First-principles data

formula	space group	case	method	result
orthorhombic Sc3Sb2Se	#71	-1.2% uniaxial strain parallel to [100]	DFT (r2SCAN)	maximum first-shell Se–neighbour separation r_max 2.888 angstrom; average strain perpendicular to the loading direction 0.335 %
orthorhombic Ag2HgGeSe2Te2	#42	-	DFT (r2SCAN)	maximum first-shell Se–neighbour separation r_max 2.822 angstrom
orthorhombic Hg2ZnSeTe2	#44	-3.6% uniaxial strain parallel to [100]	DFT (r2SCAN)	maximum first-shell Se–neighbour separation r_max 2.698 angstrom; average strain perpendicular to the loading direction 1.167 %
alpha-SnSe	Pnma	+1.6% uniaxial strain along [100]	r2SCAN+rVV10	maximum first-shell Se–neighbour separation r_max 2.777 angstrom; average strain perpendicular to the loading direction -0.327 %